Calculated properties

## molybdic anhydride (P2$_1$), temperature: 300
Boltzmann equation in r²SCAN+U results
κ$_l$,avg at T = 300 K from r²SCAN+U: 3.59 W/(m K)
lowest directional κ$_L$ at 300 K (r2SCAN+U, phonon BTE): 3.11 W/(m K)
lattice thermal conductivity anisotropy κ$_{max}$/κ$_{min}$ at 300 K (r2SCAN+U, BTE): 1.40
r2SCAN+U BTE mode-averaged phonon linewidth normalized by frequency at 300 K: 1.92 %
proportion of κ$_{lat}$ due to intermode phonon tunnelling at 300 K (Boltzmann transport, r²SCAN+U): 13.43 %